| Crystal | Space group | Functional | Formation energy [eV per atom] |
|---|---|---|---|
| lutetium orthoniobate | P4/nbm | r2SCAN | -3.4 |
| Bi4Ge5Te11 | Cm | r²SCAN+D4 | -0.1 |
| HgCoSe2 | I-42d | r2SCAN | -0.3 |
| potassium hexachloroniobate(V) | P312 | r²SCAN+rVV10 | -1.8 |